(2×2)-O/Ru(0001) (0.25 ML, hcp hollow), surface Ru atom (bonded to O and 9 Ru, and to Cl of the adsorbate; 1.1 Å below the adsorbate-free surface's top heavy atom; one of 6 alike) beside reacted GaCl3 (split into ClGa (on Ru) and 2 × Cl (on Ru)), θ = 0.99 nm⁻²
functional: RPBE ΔSCF on r2SCAN+rVV10 geometries
remark: its lab check passed, but had no case like this; other products may be lower
core-level Ru 3d5/2 binding energy (from the Fermi level, calibrated to one measured line): 280.23 eV
core-level Ru 3d5/2 binding-energy shift (relative to the substrate's own line): 0.24 eV

bare RuAl(110), surface Ru atom (bonded to 6 Al and 4 Ru, and to O of the adsorbate; level with the adsorbate-free surface's top heavy atom) beside intact adsorbed acetic acid, coverage 1.00 per nm²
functional: PBEsol ΔSCF on r2SCAN+rVV10 geometries
remark: its lab check passed, but had no case like this; its calibration, in a metal, may not carry over
core-level Ru 3d5/2 binding energy (from the Fermi level, calibrated to one measured line): 278.68 eV